Compound, Theory, Remark, ΔEr (each adsorbed species calculated separately) [eV]
the reaction CH4* → CH3* + H* on Rh(111), rev-vdW-DF2, not checked against measurements, -0.05